NaZnSb (P4/nmm, tetragonal), (100) facet, 6.7 Å film by PBE => ionization energy 3.60 eV
BaPtSi (P213, cubic), neutral point defect Si_Pt, 24-atom cell, from the pure elements by PET-OMAD-S (machine-learned potential) => formation energy 1.74 eV
TiFeSb, slab cut parallel to the (110) plane, about 8 Å thick by PBEsol => lattice constant a 4.154 Å, lattice constant b 5.874 Å, mean distance to the nearest neighbour 2.406 Å, height between the outermost atoms 6.314 Å
MgCdZn4O6 (P3) by PBEsol => electron effective mass 0.16 electron masses
ordered Sn0.125Ge0.25Si0.625 (Cm, monoclinic) by GFN1-xTB (tight binding) => volume 23.6 Å³ per atom
ordered Hf0.5Ti0.5O2 (P21212, orthorhombic), (010) facet, 7.6 Å film by TPSS => ionization energy 6.48 eV
ordered CrSiTe0.5S2.5, ultrathin sheet by WC (remark: not the ground state; doubtful: it includes the strain energy of another functional's geometry) => energy of mixing from CrSiTe3 and CrSiS3 as such sheets 14.64 meV/atom
wurtzite HgS, (10-10) facet, 14.4 Å film by PBEsol => calculated band gap 0.25 eV; vs expt.: bulk HgS (hexagonal, P3121): band gap = 2.0 eV (300 K)
SnGe2Sb2Te6 (Cm), neutral Sb interstitial, 33-atom cell, from the pure elements by rVV10 => formation energy 1.90 eV
MnP-type PdSi (Pnma, orthorhombic), point defect Al_Si, 1 in 16 by r2SCAN (remark: doubtful: it includes the strain energy of another functional's geometry) => substitution energy -0.79 eV
orthorhombic Ag3Sn by PBEsol => lattice constant a 4.787 Å, lattice constant b 5.924 Å, lattice constant c 5.123 Å, density 10.11 g/cm³, mean distance to the nearest neighbour 2.918 Å, shortest distance between two atoms 2.909 Å; vs expt.: a = 2.99, c = 4.81 Å (on the paper's own axes), density = 9.83 g/cm³ (aged filings)
Y2Sc3N5 (R-3m), neutral Sc-on-Y antisite, 30-atom cell by PBEsol => calculated gap between filled and empty levels 0.000 eV